1. MnFePtNi in Imm2, no. 44: DFT (r2SCAN) (remark: doubtful: it relaxed to a cell whose proportions differ from the given one's by over 8%) net magnetization 0.00 μB per atom
2. HgGa₄As₄S in R3m, no. 160, ε_biax = +2.4% in the (10-10) plane: hybrid DFT (HSE06) calculated direct band gap 0.723 eV, E_strained − E_unstrained 11.77 meV/atom, average in-plane stress (σ_xx + σ_yy)/2 (tensile > 0) 3.365 GPa
3. SrNiRuGe2 in I-4m2, +1.6% biaxial strain in the (100) plane, other dimensions held: PET-OMat-S (machine-learned potential) E_strained − E_unstrained 4.956 meV/atom, average in-plane stress (σ_xx + σ_yy)/2 (tensile > 0) 2.489 GPa
4. HgCdSTe in R3m, -2% biaxial strain in the (0001) plane: rev-vdW-DF2 E_strained − E_unstrained 5.538 meV/atom, average in-plane stress (σ_xx + σ_yy)/2 (tensile > 0) -1.431 GPa
5. Mg2CdY3Cu3 in Amm2, -1.5% biaxial strain in the (001) plane: hybrid DFT (HSE06) D(E) averaged from about 0.2 eV below to about 0.2 eV above E_F 0.632 states/eV per atom, E_strained − E_unstrained 3.208 meV/atom, average in-plane stress (σ_xx + σ_yy)/2 (tensile > 0) -1.537 GPa
6. AuCuO in P21/m: hybrid DFT (HSE06) calculated direct band gap 1.370 eV
7. TiRuCN in R3m, no. 160: DFT (PBEsol) D(E) averaged from about 0.2 eV below to about 0.2 eV above E_F 0.688 states/eV per atom, average band velocity magnitude at E_F 2.342 10⁵ m/s
8. AuAlOSe in P4/nmm, no. 129: r2SCAN+rVV10 calculated E_gap 0.00 eV
9. Ca2MnSbO6 in C2/m: DFT (r2SCAN) (remark: not the ground state) net magnetization 0.40 μB per atom
10. CeGd2In3 in P4/mmm: PBEsol+U average volume per atom 25.8 Å^3/atom
11. LaCo4Si in Cmmm: DFT (r2SCAN) calculated E_gap 0.00 eV
12. MgGeIn₂Sb₂O₈ in Cm, no. 8, same cell size and shape as MgGeAl₂In₂O₈: GAM hole effective mass (harmonic mean over directions) 1.435 m0
13. In₇GaSb₈ in P-4m2, no. 115, ε_[110] = -0.8%, uniaxial: PET-MAD-S 1.6+D3(BJ) (machine-learned potential) average volume per atom 33.6 Å^3/atom
14. palmierite-type Ba₃Nb₂O₈ in R-3m, no. 166: SG4 hole effective mass (harmonic mean over directions) 1.571 m0
15. Ge₆SSe₄Te in Cm, no. 8, under 3 GPa pressure: DFT (r2SCAN) average volume per atom 22.2 Å^3/atom
16. SnPtS₄ in P-4m2, no. 115, ε_[001] = +1%, uniaxial: hybrid DFT (HSE06) cell parameter a 7.198 Å, length of lattice vector c 10.19 Å, density 5.562 g/cm3, average nearest-neighbor distance 2.435 Å, min. Pt–1NN distance 2.372 Å, longest center-to-vertex distance in the Pt coordination polyhedron 2.389 Å